DFT results

Task: estimate the r²SCAN result for Hf2Mn2Si2C (space group No. 12).
Answer: magnetization M 0.0 Bohr magnetons per atom